{"formula": "Ir4Ru", "sg": "R-3m", "xc": "SevenNet-l3i5 (machine-learned potential)", "formation enthalpy [eV atom⁻¹]": -0.01}